First-principles data

Hf3Zr3VBi2 (P31m), neutral Zr vacancy, 27-atom cell by HSEsol (remark: doubtful: the average over energy may be far from the value at the Fermi level itself, and can even change the other way) -> mean density of states in a window of roughly ±0.4 eV centred on E_F 0.553 states/eV per atom
Ca2Sn2AsP, (110) film, about 12 Å thick, with Sr for the outermost Ca by r2SCAN -> mean density of states in a window of roughly ±0.2 eV centred on E_F 0.267 states/eV per atom
Ca1 Ge4 Rh4 Y1 (P4/mmm), Zr_Y, 1 out of 4 by HSEsol -> mean density of states in a window of roughly ±0.4 eV centred on E_F 0.285 states/eV per atom
Al1 Mo4 S8 (I-4m2), (001) face, 9.7 Å slab by LDA -> mean density of states in a window of roughly ±0.2 eV centred on E_F 0.417 states/eV per atom, maximum site-projected spin moment 0.000 Bohr magnetons
Al1 Ca1 Pt2 Sc1 (I-4m2), (100) face, 10.4 Å slab by HSE06 -> vacuum work function 3.44 eV
P1 Pd6 Sb2 (P-62m), (10-10) face, 6.0 Å slab by r2SCAN -> mean nearest-neighbor separation 2.516 Å, z_max − z_min of the slab's atomic positions 4.179 Å, shortest interatomic distance d_min 2.421 Å
Mg2 Ra1 S3 (Immm), (010) face, 5.2 Å slab by HLE16 -> EA 2.41 eV
FeB-type titanium monoboride, Ga_B, dopant: Ga, 12.5% by r2SCAN -> lattice parameter a 6.230 Å, b 3.125 Å, c lattice constant 4.633 Å, avg. dopant–NN distance (2 neighbors) 2.090 Å, change in average atomic volume 6.438 %
Ga3 In5 Se7 Te1 (Pm), Se_Ga (q = 0) (site 3 of 3), cell size N_atoms = 32 by HSE06+D3(BJ) -> computed E_LUMO − E_HOMO 0.782 eV, total spin magnetic moment of the cell 1 Bohr magnetons, maximum site-projected spin moment 0.391 Bohr magnetons
In5 Sc4 Ti1 (P4/mmm), (101) face, 9.3 Å slab by r2SCAN (remark: doubtful) -> spin polarization P close to the Fermi level 35.84 %
Cd1 Cl1 O2 Sb1 (P2_1/m), (010) face, 10.0 Å slab by HSE06 -> valence band maximum below the vacuum level 6.79 eV
In5 P3 Sb2 (C2), (100) face, 4.8 Å slab by r2SCAN+D3(BJ) -> vacuum work function 4.17 eV
Co1 Fe3 Ta2 (P6_3/mmc), (10-10) face, 12.2 Å slab by HSE06 -> computed E_gap 0.00 eV
α-V2O5 (Pmmn), Br substituting for O (1-fold site), 1 in 20 by vdW-DF (remark: doubtful: it includes the strain energy of another functional's geometry) -> ΔE_sub 2.05 eV
LaSb5O12 (R-3m), Bi substituting for Sb (6-fold site), 1 in 10 by HSE06 (remark: doubtful: it includes the strain energy of another functional's geometry) -> ΔE_sub 2.86 eV
Ga2 Y3 Zn1 (P-3m1) by LDA -> mean density of states in a window of roughly ±0.4 eV centred on E_F 0.599 states/eV per atom
N2 Na1 Ta1 (I-42d), (110) face, 3.8 Å slab by TASK -> valence band maximum below the vacuum level 3.66 eV
Al1 Pd1 (P2_13), Nb_Al, 1 out of 16 by r2SCAN-L -> mean density of states in a window of roughly ±0.4 eV centred on E_F 0.227 states/eV per atom
As2 Cs3 Na3 (R-3m), V_Na (q = 0), 32-atom supercell, referenced to the pure elements by PBEsol -> formation energy 1.10 eV
L21 TiCo2Al by SevenNet-l3i5 (machine-learned potential) -> average volume per atom 12.4 Å^3/atom
Al1 N1 O1 Zn1 (Pca2_1), (100) face, 13.7 Å slab by HSE06 -> computed E_gap 3.01 eV
C7 Ge1 Si7 Sn1 (Pmm2), C_i (q = 0), cell size N_atoms = 32 by PBEsol -> mean density of states in a window of roughly ±0.4 eV centred on E_F 0.206 states/eV per atom
CaF2 (Fm-3m), Cr substituting for Ca, 1 in 8 by HSE06 -> ΔE_sub 4.48 eV
In5GaP5As (Cm), Si substituting for In (site 1 of 5), 1 in 15 by r2SCAN -> lattice parameter a 15.26 Å, b 4.139 Å, c lattice constant 9.812 Å, avg. dopant–NN distance (4 neighbors) 2.305 Å, change in average atomic volume -1.211 %
Au2 Bi1 In2 (Cmc2_1), (100) face, 6.4 Å slab by r2SCAN -> surface energy per unit area 0.54 J/m²
La2PbSnO6 (R3), P substituting for O (3-fold site), 1 in 24 by HSE06 (remark: doubtful: the cell isn't fully relaxed) -> computed widest band gap in the vicinity of the Fermi level 2.005 eV, computed E_LUMO − E_HOMO 1.238 eV, total spin magnetic moment of the cell 1 Bohr magnetons, maximum site-projected spin moment 0.394 Bohr magnetons
F2 O3 Sr2 Ti1 (P4/nmm) by PBEsol -> average volume per atom 13.8 Å^3/atom
Cd1 Mg4 O6 Zn1 (C2) by HSE06 (remark: doubtful: it includes the strain energy of another functional's geometry) -> alloy formation enthalpy from the C2/c parent compounds Mg2ZnO3 and Mg2CdO3 9.398 meV/atom
In1 Pt5 (C2/m), (010) face, 8.5 Å slab by r2SCAN -> mean density of states in a window of roughly ±0.2 eV centred on E_F 1.146 states/eV per atom
Nb1 Ni2 Sn1 (Fm-3m), Sn_Nb (q = 0), 32-atom supercell, referenced to the pure elements by SevenNet-l3i5 (machine-learned potential) -> formation energy 0.80 eV
hexagonal-diamond germanium (P6_3/mmc), Ni_Ge, 1 out of 48 by TASK (remark: doubtful) -> total spin magnetic moment of the cell 0.250 Bohr magnetons, maximum site-projected spin moment 0.134 Bohr magnetons
Ge1 S4 Se4 Si3 (P1) by r2SCAN+D3(BJ) -> computed E_gap 2.39 eV